DFT results

| Compound | Symmetry | Method | Remark | Result |
|---|---|---|---|---|
| KNO$_3$-III | - | DFT (r2SCAN) | without LO-TO splitting | highest zone-center phonon frequency 1372 cm⁻¹ |
| Na5AgTe3 | P3m1 | DFT-PBEsol | - | formation energy -0.73 eV per atom |